When NaMnO2 [Pmmn] is calculated with r2SCAN+U, the pressure coefficient of the band gap dE_g/dP is -16.1 meV/GPa, the theoretical bandgap volume deformation potential α_V is 1.55 eV, the theoretical direct band gap deformation potential ∂E_g,dir/∂ln V is 1.49 eV, the log-log slope of magnetic moment versus volume is 0.17 and the K is 96.0 GPa.

We ran r2SCAN+rVV10 on WMoSe3S [P-6m2] and found that its n(S 3p) per atom summed over filled states is 4.3 and its centre of gravity of the occupied S 3p states with respect to the top of the valence band is -4.36 eV.

When Mn1 O6 Ra1 Sr1 W1 [No. 216] is calculated with r2SCAN+U, the electron density-of-states effective mass is 3.9 m_e, the effective density of states in the conduction band at 300 K is 2e+20 per cm³, the energy offset of the next same-spin conduction band is 0.26 eV, the effective hole mass is 10 m_e, the density-of-states mass m_d* for holes is 16 m_e and the effective density of states in the valence band at 300 K is 1.7e+21 per cm³.

We ran r2SCAN+rVV10 on Ca1 Cl6 Sn1 [No. 12] and found that its theoretical spin-orbit-corrected direct band-gap energy is 3.08 eV.

We ran r²SCAN on In2 O16 P4 Sr3 [No. 14] and found that its V/N is 13.5 Å³ per atom.

We ran r2SCAN+rVV10 shifted to the HSE06 gap on Dy1 Er2 Li3 Te6 [No. 12] and found that its refractive index along c* at a wavelength of 589 nm is 2.95, its n_b(589 nm) is 3.21 and its refractive index along the a axis at 589 nm is 3.21.

We ran r2SCAN+rVV10 on YScBiTe [R3m] and found that its unscreened Drude ħω_p is 2.18 eV, its lowest bare plasma energy over all polarisations is 1.67 eV, its lowest plasmon excitation energy is 15.28 eV, its onset of interband transitions is 0.40 eV, its fraction of incident sunlight absorbed by an opaque specimen is 61 % and its visible light transmission (VLT) through a 10 nm film is 40 %.

When CmS2 [P21/c] is calculated with r2SCAN shifted to the HSE06 gap, the n_∞ is 2.95, the ε_∞ is 8.73, the index of refraction n for 589 nm light is 3.40, the long-wavelength refractive-index anisotropy is 0.381, the Δn at 589 nm is 0.788 and the direct absorption edge (α = 1 μm⁻¹) is 2.17 eV.